r²SCAN with spin-orbit coupling predicts that β-Mn-type Al2CMo3 has a band gap by r2SCAN with spin-orbit coupling of 0.00 eV.
r²SCAN+rVV10 gives KMo3S3 (space group P6_3/m) a density of 4.85 g/cm³, an energy above competing phases of -81 meV/atom and a cohesive energy of 4.96 eV/atom.
HSE06 predicts that LaO8V2Y (space group I-4m2) has a calculated least direct gap of 4.64 eV, a density of 4.46 g/cm³ and an energy above competing phases of 18 meV/atom.
r²SCAN+U predicts that Zn2VO4 (space group Imma) has a shear modulus of 63 GPa and a Young's modulus of 168 GPa.
r²SCAN gives GaInO5Sn (space group P2/m) a calculated least direct gap of 2.21 eV.
r²SCAN gives Ho2MgGe2 (space group P4/mbm) (remark: 4f moments left out) a net moment of 0.00 μB/atom.
r²SCAN+rVV10 gives the (101) surface of Sc3Ag4Zn2 (space group Cccm) a surface energy of 1.37 J/m2.
r²SCAN gives the (100) surface of lithium metasilicate (space group Cmc2_1) an ionization energy of 6.18 eV.
crystal optics for second-harmonic generation (r²SCAN+rVV10's bands, shifted to HSE06's gap) predicts that As2S5Tl4 (space group Cm) (wavelength: 2090) has a walk-off of the best phase-matched direction at 2090 nm of 5.2 degrees, a birefringence at 2090 nm of 0.250 and a shortest phase-matched harmonic of 860 nm.
HSE06 predicts that cerium(IV) silicate (space group I4_1/amd) has a calculated least direct gap of 3.29 eV.
r²SCAN+rVV10 predicts that the (100) surface of Cu2InTb (space group Fm-3m) has a surface energy of 1.59 J/m2.
HSE06 predicts that Ba2SrThTe7 (space group Imm2) has a calculated least direct gap of 0.51 eV.
r²SCAN+DMFT at 600 K with a fixed double counting gives CoSc2Zn (space group Fm-3m) (double counting: fixed, bands: r2scan, kelvin: 600) (remark: with mostly assumed scattering) a paramagnet's electronic thermal conductivity at 600 K by DMFT of 36.7 W/(m K).
r²SCAN predicts that the (111) surface of ZnCrO4 (space group Cmcm) (no spin) has a surface energy of 0.54 J/m2.
HSE06, without spin-orbit coupling gives KLiS (space group P4/nmm) a calculated band gap in the photodiode of 4.26 eV.
r²SCAN predicts that Ti3NbC4 (space group R-3m) has a volume of 10.4 Å³/atom.
r²SCAN predicts that the (01-13) surface of Sb2Sc3Se (space group P-3m1) has a work function of 3.68 eV.
r²SCAN predicts that Bi12O20W (space group I23) has an energy of formation of -1.35 eV/atom.
r²SCAN gives aluminium selenide (space group Cc) a shear modulus of 23 GPa and a Young's modulus of 56 GPa.
r²SCAN+rVV10 predicts that the (103) surface of ordered Hg0.25Cd0.75Te (space group I-42m) has a surface energy of 0.45 J/m2.
r²SCAN predicts that the (10-10) surface of WC-type niobium mononitride has a surface energy of 2.88 J/m2.
Boltzmann equation in r²SCAN+rVV10 predicts that Bi2MgTe4 (space group R-3m) has a share of the lattice thermal conductivity that is tunnelling between modes at 300 K by the Boltzmann equation in r2SCAN of 7.88 %, a ratio of the best direction's lattice thermal conductivity to the worst's at 300 K by the Boltzmann equation in r2SCAN of 3.07, a lattice thermal conductivity in its worst direction at 300 K by the Boltzmann equation in r2SCAN of 0.61 W/(m K) and a mean width of the phonons, as a share of their frequency, at 300 K by the Boltzmann equation in r2SCAN of 3.63 %.
r²SCAN predicts that C2GaTi3 MAX phase (spin-orbit: if heavy) has a resistivity at 300 K of a square wire 8 nm wide in r2SCAN, with any correction for spin-orbit coupling of 24.4 μΩ cm.
r²SCAN+rVV10 gives Ag5Cl5Hg4P8 (space group C2/m) a net moment of 0.00 μB/atom.